At the GGA-PBEsol level, monoclinic AgAs₂(001) surface (P2₁/c) (11.5 Å film) shows a surface energy of 0.85 J/m².
According to WC, a (100) thin film of MnAu₃ (about 8 Å thick, with Cu for the outermost Au) has a work function of 3.63 eV.
According to LDA, an isolated sheet of triclinic ZrSe₂Br₂ (P1̄) (1 layer) has an electron affinity of 4.71 eV.
According to optB88-vdW, a (110) thin film of Pt₄Pd₅Zn₄ (about 14 Å thick (on the ordered crystal's own axes)) has a density of states within about 0.2 eV of the Fermi level of 0.594 states/eV per atom.
According to HSE, P substituting for Te in La2AsTe (R3m) (1 in 13) has a density of states within about 0.4 eV of the Fermi level of 0.450 states/eV per atom.
At the GGA-PBEsol level, the (001) surface of B19 WIr (Pmma) (9.6 Å film) shows a density of states within about 0.2 eV of the Fermi level of 0.848 states/eV per atom.
At the SOGGA level, tetragonal HfZr₂Pd (P4/mmm) shows a density of states within about 0.4 eV of the Fermi level of 0.953 states/eV per atom.
According to rev-vdW-DF2, a sheet of W2ReS5Se (Cm) (1 layer) has a density of states within about 0.2 eV of the Fermi level of 0.469 states/eV per atom.
At the r2SCAN+rVV10 level, orthorhombic SrNiAl₂ (Cmcm) shows a density of states within about 0.2 eV of the Fermi level of 0.463 states/eV per atom.
According to GGA-PBEsol, a neutral vacant lithium site (site 2 of 2) in orthorhombic Li₅CrCl₈ (Cmmm) (28-atom cell) has a net spin moment of the cell of 5 μB and a largest spin moment on one atom of 2.368 μB.
According to r2SCAN+SOC, substitutional gold on the silicon site in ε-FeSi-type NiSi (1 in 16) has a substitution energy of -0.31 eV.
According to TM, monoclinic LaScPd₁₀Ge₄ (C2/m) (remark: doubtful: it includes the strain energy of another functional's geometry) has a formation energy of -0.63 eV per atom.